Within r2SCAN meta-GGA, Ra3SiO5 (space group I4/mcm) is found to have a ΔEf of -3.02 eV atom⁻¹.
CdZnF4 (space group I4_1/a) was studied in r2SCAN meta-GGA, where its ΔEf equals -2.52 eV atom⁻¹.